Within PBE, Fe$_3$Pd$_5$Ag$_2$ (C2/m, #12) is found to have a magnetic moment of 1.09 μB/atom. Within LDA, CaRuO3 (Pm-3m) (on the lattice of CaSnO3) is found to have a magnetic moment of 0.33 μB/atom. Li2BeCrO4 (C2221) was studied in PBE+U, where its lattice constant a equals 7.116 Å, its lattice constant b equals 7.264 Å and its lattice constant c equals 6.248 Å. Within PBEsol, CuMgO2 (P-6m2) is found to have a density of states within about 0.2 eV of the Fermi level of 0.437 states/eV per atom and a mean Fermi velocity of 2.994 10⁵ m/s. Within mBJ, H$_2$ZrTeO$_6$ (R$\bar{3}$, #148) is found to have an electron effective mass of 1.04 m_e. Within PBE, Ru$_3$Al (Immm, #71) (remark: doubtful: it includes the strain energy of another functional's geometry) is found to have a formation energy of -0.12 eV/atom. Li$_2$PbNAs (P4/mmm, #123) was studied in PET-OMAD-S (machine-learned potential), where its bulk modulus equals 60 GPa. Within PET-MAD-S 1.6+D3(BJ) (machine-learned potential), YSc2InN4 (I4/mmm) (+2.25% shear strain between [110] and [001]) (remark: without LO-TO splitting) is found to have a highest zone-center phonon of 539 cm-1. Cd$_3$STe$_2$ (P$\bar{3}$m1, #164) was studied in PBE, where its volume equals 26.1 Å³/atom. NiRu$_2$Zn (P4/mmm, #123) was studied in revPBE, where its lowest optical phonon at the zone centre (negative if imaginary) equals 118.0 cm⁻¹. Within PBE, CoNiCu (I4mm, #107) is found to have a density of states within about 0.2 eV of the Fermi level of 0.948 states/eV per atom, a mean Fermi velocity of 3.040 10⁵ m/s, a spin polarisation near the Fermi level of -63.19 %, a largest spin moment on one atom of 1.674 μB, a Drude plasma energy (mean over directions) of 6.000 eV and a Drude plasma energy (in the basal plane) of 6.116 eV. WN (tungsten mononitride) (P6$_3$mc, #186) (pressurized to 8 GPa) was studied in CHGNet 0.3.0 (machine-learned potential) (remark: without LO-TO splitting), where its highest zone-center phonon equals 526 cm-1.